[PBE+D2] monoclinic Sc2GaAl3N6 (C2/m) (remark: doubtful: it includes the strain energy of another functional's geometry): energy of mixing from ScAlN2 and GaAlN2 in the R-3m structure = 5.900 meV/atom
[DFT (PBEsol)] tetragonal BaCoNiAs2(100) (I-4m2), d_slab = 4.0 Å: net moment = 0.2 μB/atom
[r2SCAN meta-GGA] rhombohedral MgZnSSe(11-20) (R3m), d_slab = 10.0 Å: ionization energy = 6.2 eV
[PET-OMat-S (machine-learned potential)] Cs2InBiBr4Cl2 (I4/mmm): energy of formation = -1.4 eV/atom